Compound	Space group	Case	Functional	Remark	Calculated optical bandgap [eV]	experiment
sillenite Bi$_{12}$GeO$_{20}$	-	single point on the r2SCAN geometry	r²SCAN with spin-orbit coupling, by independent particles and with the shift to HSE06's gap, where absorption reaches 1 per μm	by direct transitions alone, 0.24 eV above the indirect gap	3.54	optical gap = 3.0 eV (approximate absorption edge)
B3 AlSb	-	lattice parameters and atomic positions from r2SCAN+rVV10	r²SCAN+rVV10 with independent particles and G0W0's gap, where absorption reaches 1 per μm	by direct transitions alone, 0.58 eV above the indirect gap	2.57	band gap = 1.6 eV (300 K)
tetragonal SrMg$_{3}$SiN$_{4}$	I4$_{1}$/a	single point on the r2SCAN geometry	G0W0 and the Bethe-Salpeter equation, for the lowest exciton, which may be dark or indirect	estimated for the indirect exciton, with the direct one at 4.36 eV	4.02	optical gap = 3.9 eV (tetragonal, UCr4C4-type)
ZnTe	F-43m	on the r2SCAN+rVV10 structure	r²SCAN+rVV10 with independent particles and HSE06's gap, where absorption reaches 1 per μm	-	2.36	band gap = 2.26 eV (298 K)